First-principles data

crystal & case & method & tensile surface stress τ averaged over in-plane directions [N/m] \\
\hline
perovskite-type ScRh$_{3}$B(1 1 1) slab & top layer half a plane of B, then ScRh$_{3}$ & DFT (r2SCAN) & 1.6 \\